rev-vdW-DF2 run on α-cristobalite SiO2(101) with 4.9 single silanols per nm², band of the O-H stretch of weakly hydrogen-bonded OH bonded to Si (one mode per cell) at the reacting site after the step O-H* + Hf(OMe)4 → O-Hf(OMe)3* + MeOH, 1.6 nm² cell (remark: not checked against measurements; the product may have lower forms) finished: integrated IR absorption intensity per cell, polarised along the surface normal = 11 km/mol
DFT-PBEsol run on H-covered Si(110) surface, band of the Ge-H stretch of GeH bonded to three Si (one mode per cell) at the reacting site before the step H* + H* → H2(g) (at two bonded surface atoms (Si-H and Ge-H)), cell area 1.3 nm² (remark: not checked against measurements; rough, from few k-points) finished: infrared intensity per cell, sum of the two in-plane polarizations = 140 km/mol
r²SCAN+rVV10 run on (0001)-oriented β-Si3N4 with 6.0 NH2 and 6.0 NH surface species per nm², band of the skeletal bend at N bonded to two C and Hf (mixed with the skeletal bend at Hf bonded to five N; 3 modes per cell) at the reacting site after the step N-H* + Hf(NEtMe)4 → N-Hf(NEtMe)3* + HNEtMe, cell area 1.5 nm² (remark: not checked against measurements; the product may have lower forms) finished: integrated IR absorption intensity per cell, polarised along the surface normal = 4.2 km/mol
r²SCAN+rVV10 run on hydroxylated α-Al2O3(0001), with 15.3 bridging OH per nm², band of the bend of OH bonded to two Al (one mode per cell) at the reacting site after the step O-H* + SiH3(NSi2H6) → O-SiH3* + disilazane, 1.4 nm² cell (remark: not checked against measurements; the product may have lower forms) finished: integrated IR absorption intensity per cell, polarised along the surface normal = 4.5 km/mol